At the DFT (r2SCAN) level, As2Cu2PbSr in No. 164 shows a near-Fermi-level density of states (DOS, window half-width ≈ 0.2 eV) of 0.181 states/eV per atom. According to HSE06+D3, carbon dioxide in No. 62 has a theoretical band gap of 8.37 eV.